Calculated properties

[DFT (PBEsol)] Cu1 O6 Sn2 Zn1 (R3, no. 146) (remark: doubtful: the cell and its end members may not have kept one structure): energy of mixing from ZnSnO3 and CuSnO3 in the R-3 structure = 7.496 meV/atom